Simulation summary

| Formula | Symmetry | Theory | Remark | r²SCAN Wiedemann-Franz electronic thermal conductivity κel at 300 K [W/mK] | B/G | vt [km/s] | Average speed of sound [km/s] | Debye temperature θD [K] | κ_min [W/mK] |
|---|---|---|---|---|---|---|---|---|---|
| SrCaNiGa | R3m | r²SCAN+rVV10 | metallic, and in good metals electrons carry most of the heat | 27 | 6.52 | 1.08 | 1.22 | 119 | 0.30 |